Computed values

Ga2Ba2O5 [C2/m, no. 12] / SevenNet-l3i5 (machine-learned potential) (remark: without LO-TO splitting) / highest phonon wavenumber at q = 0 (without LO–TO splitting) 606 cm^-1